Computed values

| crystal | symmetry | case | method | result |
|---|---|---|---|---|
| Al₂B₂N₃P | Pmm2, No. 25 | - | HSE06@PBE | computed VBM–CBM gap 2.1 eV |
| SrCaTiSnO6 | I-4 | -1% biaxial strain in the (100) plane | DFT (PBE) | computed direct band gap 2.988 eV |
| L12 Ga₃Sc | Pm-3m, No. 221 | - | DFT (PBE) | min. optical phonon freq. at Γ (imag. as negative) 123.6 cm-1 |
| Ni₂PtCoSi₄ | Pm, No. 6 | - | DFT (PBE) | D(E) averaged from about 0.4 eV below to about 0.4 eV above EF 0.295 states/eV per atom |
| NbTaIn₂P₄I₄ | - | ultrathin sheet, with the lattice vectors of In₂TaNbP₄Br₄ | DFT-LDA | computed VBM–CBM gap 0.2 eV |
| GeZrO4 | P21/m | -1% uniaxial strain along [010] | TPSS | computed VBM–CBM gap 3.8 eV |
| RbCs₅Br₆ | P2/m, No. 10 | - | PW91 | computed direct band gap 4.403 eV |
| ZnCdS₂ | Pmn2₁, No. 31 | - | DFT (PBE) | low-frequency dielectric constant 10 |